DFT results

We ran hybrid DFT (HSE06) on the (11-20) face of hexagonal ordered BaZnSi0.5Sn0.5 (space group P-6m2, #187) (4.5 Å film) and found that its CBM depth below vacuum is 2.3 eV.
We ran rVV10 on triclinic ordered Hf0.4Zr0.6Se2 (space group P-1, #2) and found that its calculated widest gap in the density of states around E_F is 0.297 eV and its calculated E_LUMO − E_HOMO is 0.297 eV.
When Pd-site Au (12-fold site) in tetragonal HfPd5Al (space group P4/mmm, #123) (1 in 20) is calculated with WC (remark: doubtful: it includes the strain energy of another functional's geometry), the ΔE_sub is 0.4 eV.
We ran HISS on the (10-10) surface of V (space group Im-3m) (11.1 Å film) (remark: doubtful: it includes the strain energy of another functional's geometry) and found that its γ_surf is 2.7 J/m^2. Experimentally, V (bcc, Im-3m) has a mean surface energy of 2.5 J/m².
When the (001) face of orthorhombic CoNi (space group Pnma, #62) (9.9 Å film) is calculated with r2SCAN+rVV10, the net magnetic moment μ is 1.3 μ_B/atom.
We ran SCAN on Si-site Al in tetragonal Y3Si2 (space group P4/mbm, #127) (25% Al) and found that its density of states N(E) averaged over approximately E_F ± 0.4 eV is 0.778 states/eV per atom.
When the (001) face of orthorhombic MgHf2O5 (space group Cmcm, #63) (15.5 Å film) is calculated with r2SCAN+rVV10 (remark: doubtful: it includes the strain energy of another functional's geometry), the γ_surf is 2.1 J/m^2.
When Zn-site Al (site 2 of 3) in rhombohedral Mg2Zn5O7 (space group R-3m, #166) (6.67% Al) is calculated with hybrid DFT (HSE06), the calculated widest gap in the density of states around E_F is 3.213 eV and the calculated E_LUMO − E_HOMO is 0.000 eV.
When the (111) surface of Ba2OsH6 (space group Fm-3m) (13.8 Å film) is calculated with OFR2, the CBM depth below vacuum is 0.7 eV.
When rhombohedral Sr3Lu4O9 (space group R32, #155) is calculated with BEEF-vdW, the calculated band gap is 3.4 eV.
When the (110) face of tetragonal niobium nitride (space group I41md, #109) (7.1 Å film) is calculated with DFT (r2SCAN), the valence band maximum below the vacuum level is 2.8 eV.
We ran hybrid DFT (HSE06) on Ba-site Ca in orthorhombic BaYCuSe3 (space group Cmcm, #63) (1 in 6) and found that its calculated widest gap in the density of states around E_F is 1.839 eV and its calculated E_LUMO − E_HOMO is 1.839 eV.